Simulation summary

At the PBE+D3 level, a neutral Sb vacancy (site 3 of 3) in a sheet of BiSb3Te6 (20-atom cell, from the pure elements) (remark: doubtful: it includes the strain energy of another functional's geometry) shows an E_form of 1.89 eV. According to SevenNet-0 (machine-learned potential), AlGaAsP [Cm, No. 8] has an average volume per atom of 22.1 Å^3/atom. According to PBEsol, a (11-20) slab of WC-type MoC (5.8 Å slab) has an E_vac − EF of 4.32 eV. Experimentally, MoC (phase not stated) has a work function of 3.8 eV. According to PBE, a (11-20) slab of ZrHfN2 [P-6m2, No. 187] (7.9 Å slab) (remark: doubtful: it includes the strain energy of another functional's geometry) has a surface energy per unit area of 2.58 J/m^2.